Computed values

Compound & Symmetry & Theory & CIELAB lightness L* & CIE a* & b* value & Chroma C* \\
\hline
BaZn2Ga & Amm2 & DFT-r2SCAN & 77 & 2 & -2 & 3 \\
YbHg & Pm-3m & DFT-r2SCAN & 80 & 6 & -1 & 6 \\